r2SCAN predicts that Bi<sub>2</sub>O<sub>2</sub>Te in I4/mmm has a calculated lowest direct bandgap of 1.42 eV and a calculated energy gap including spin-orbit interaction of 0.00 eV.